First-principles data

When Rh5Bi8(001) (#12) is calculated with r2SCAN+rVV10, the E_surf is 0.8 J/m^2. We ran r²SCAN on the (10-1) surface of LiLa2SbO6 (P21/c) and found that its E_surf is 1.1 J/m^2. We ran r2SCAN+rVV10 on KHTe2O6F2(001) (#1) and found that its E_surf is 0.4 J/m^2. When MgSi2O5(010) (#52) is calculated with r²SCAN (remark: may be polar), the E_surf is 3.5 J/m^2. When Ta3Ir4Al2Sb3(221) (#215) is calculated with r2SCAN+rVV10 (remark: may be polar), the E_surf is 2.2 J/m^2. When CuAu-type NiPt(101) is calculated with r²SCAN, the E_surf is 1.8 J/m^2. We ran r²SCAN on the (0001) surface of Al2W3N6 (P63/mcm) and found that its E_surf is 2.4 J/m^2. We ran r²SCAN on Ba2IrO4(11-1) (#5) (remark: perhaps lowered by a distortion) and found that its E_surf is 0.8 J/m^2. When Ta3Co2PtAu(110) (#65) is calculated with r²SCAN, the E_surf is 2.2 J/m^2. When the (112) surface of CsTaWN4 (I-4) is calculated with r2SCAN+rVV10, the E_surf is 1.5 J/m^2. When Zr2W3Re(11-21) (#194) is calculated with r²SCAN, the E_surf is 3.2 J/m^2. We ran r²SCAN on WGe(100) (#198) and found that its E_surf is 1.8 J/m^2. When Ba7Ga3(0001) (#186) is calculated with r2SCAN+rVV10, the E_surf is 0.4 J/m^2. When Zr2GeO6(010) (#15) is calculated with r²SCAN, the E_surf is 1.1 J/m^2. When the (011) facet of Lu12Zr10O34(BO4)(PO4) (#8) is calculated with r²SCAN, the E_surf is 1.0 J/m^2. We ran r²SCAN on Cu6GeMoS8(331) (#216) (remark: perhaps lowered by a distortion) and found that its E_surf is 0.6 J/m^2. When the (010) surface of SmF3 (Pnma) is calculated with r²SCAN, the E_surf is 0.7 J/m^2. We ran r²SCAN on Cd2TiGeO6(111) (#14) and found that its E_surf is 1.1 J/m^2. We ran r2SCAN+U on BaMn(PO4)2(11-2) (#12) and found that its E_surf is 0.7 J/m^2. We ran r²SCAN on the (10-11) surface of Ti5Si3N (P63/mcm) and found that its E_surf is 2.2 J/m^2. We ran r²SCAN on MgTiPt2(010) (#59) and found that its E_surf is 1.4 J/m^2. When LuCu2O4(112) (#88) is calculated with r2SCAN+U+rVV10 (remark: may be polar), the E_surf is 2.0 J/m^2. We ran r²SCAN on Pt2Ga(210) (#225) and found that its E_surf is 1.5 J/m^2. When BaPbTe2(001) (#141) is calculated with r2SCAN+rVV10, the E_surf is 0.3 J/m^2. We ran r2SCAN+D4 on NdSiC6(0001) (#191) and found that its E_surf is 0.2 J/m^2. When the (001) surface of Ba4Pm2Cu5TaO14 (P4/mbm) is calculated with r²SCAN, the E_surf is 1.4 J/m^2. When MgZnSi2N4(210) (#7) is calculated with r2SCAN+rVV10, the E_surf is 2.5 J/m^2. When the (111) surface of CsRb(SH)(SeH) (Pm) is calculated with r2SCAN+rVV10, the E_surf is 0.2 J/m^2. When TmPtAs(10-11) (#187) is calculated with r²SCAN, the E_surf is 1.0 J/m^2. When Ni2PtSi6(100) (#15) (no spin) is calculated with r²SCAN, the E_surf is 1.0 J/m^2. We ran r²SCAN on CuP15(01-1) (#2) and found that its E_surf is 0.1 J/m^2. We ran r²SCAN on the (11-21) surface of Fe2Ga (P6222) and found that its E_surf is 1.8 J/m^2.